Calculated properties

* Ti9Si5Te2 [P21/c]: PBEsol net magnetic moment μ 0.0 μB per atom
* 3R-silver ferrite, (01-12) surface, slab: large: the study of adsorption in HSE06+D4 (starting from r²SCAN's structures) ΔE_ads(CO) at the HSE06-D4 level -0.20 eV
* NaGdRu3Si3 [P4/nmm]: r2SCAN (remark: the magnetic order is undecided) site magnetic moment (max.) 7.06 μ_B, saturation magnetisation μ_0M_s 0.58 T, spin polarization ratio at the Fermi energy (absolute value) 12 %, energetic preference for ferromagnetism over the lowest-lying alternative ordering 0.0 meV per magnetic atom
* KPaO3 [Pm-3m]: HSE06 calculated VBM–CBM gap 5.0 eV
* B2O3 [P-6], no spin: r2SCAN density ρ 1.70 g/cm^3, E_coh 6.68 eV per atom; vs experimental value: B2O3 (amorphous): density = 1.84 g/cm³ (commercial glass, from specific gravity); B2O3 (hexagonal, P3121): cohesive energy = 6.4718 eV per atom (0 K)
* FeNi3 [Pmmn]: r2SCAN site magnetic moment (max.) 3.11 μ_B, saturation magnetisation μ_0M_s 1.38 T, spin polarization ratio at the Fermi energy (absolute value) 61 %, energetic preference for ferromagnetism over the lowest-lying alternative ordering 80 meV per magnetic atom; vs experimental value: FeNi3 (Pm-3m): ordered moment = 3 μB (for Fe, ordered alloy, approximate value, neutron scattering); FeNi3 (Pm-3m): saturation magnetisation = 1.265 T (300 K)
* Sc7In2B10Sb [P3m1]: r2SCAN cell volume per atom 13 Å³/atom
* CdSnAs2 [Pbam]: r²SCAN+rVV10 formation energy from the elements -0.1 eV per atom; vs experimental value: CdSnAs2 (I-42d): formation enthalpy = -60.7 kJ/mol
* CaMo2As2 [P-6m2]: r2SCAN elastic shear modulus 21 GPa, Young's modulus (Y) 57 GPa
* LuAu3O6 [C2/m]: r2SCAN cell volume per atom 14 Å³/atom
* Ba2PdPt [P-3m1]: r2SCAN formation energy from the elements -0.7 eV per atom
* La3ScNi4 [Pmm2]: r2SCAN bulk modulus K 59 GPa
* Na2ThOs4Si4 [I4/mmm]: r2SCAN average surface energy γ_avg of the Wulff particle 0.60 J m-2, area fraction of the dominant facet family in the Wulff shape 79 %, ECS flatness 7.15, elongation of the Wulff shape 1, Wulff shape sphericity Ψ 0.53, ΔEf (5 nm particle) -0.341 eV per atom
* BaCd4Al12TeSe8S12 [Fmm2]: r²SCAN+rVV10 density ρ 3.66 g/cm^3, E_coh 4.08 eV per atom
* LiHg2GaSe4 [Pna21]: r2SCAN density ρ 6.29 g/cm^3, decomposition energy ΔEd (compound minus competing phases) 6 meV per atom, E_coh 2.58 eV per atom
* Li4Ho3ScTe8 [R-3m], (01-12) surface: r²SCAN+rVV10 (remark: 4f levels left out) E_vac − E_VBM (semilocal DFT) 4.90 eV, CBM depth below vacuum (semi-local functional) 3.89 eV